r2SCAN gives a tungsten-for-hafnium substitution (W_Hf) in ordered Hf0.5Zr0.5O2 (Pc, #7) (polar orthorhombic phase, alternating Hf/Zr (001) layers, charge state +2) (remark: such values missed their lab check, which had only other elements) an initial-state Zr 3d ΔBE referenced to the defect-free host (1 atom, distance to defect center 3.4 Å, algebraic minimum over 2 nonequivalent sites at that distance) of 0.31 eV, an initial-state ΔEB(Zr 3d) w.r.t. perfect crystal (one atom at r = 3.4 Å from defect center, higher-valued of 2 site types at this r) of 0.37 eV, a mean initial-state Zr 3d binding energy shift of 2 atoms at 3.5 Å from the defect centre, relative to the pristine crystal of 0.30 eV and a Zr 3d EB(defective) − EB(pristine) in the initial-state picture for an atom 3.7 Å from the defect centre of 0.46 eV.

r2SCAN gives the magnesium–hydrogen complex (Mg_Zr–H_i) in monoclinic zirconium oxide (charge state -1) (remark: such values missed their lab check, which had only other elements) a Zr 3d EB(defective) − EB(pristine) in the initial-state picture for an atom 3.1 Å from the defect centre of -0.10 eV, a Zr 3d EB(defective) − EB(pristine) in the initial-state picture for an atom 3.3 Å from the defect centre of -0.09 eV, a Zr 3d EB(defective) − EB(pristine) in the initial-state picture for an atom 3.7 Å from the defect centre of -0.33 eV and a Zr 3d EB(defective) − EB(pristine) in the initial-state picture for an atom 3.9 Å from the defect centre of -0.12 eV.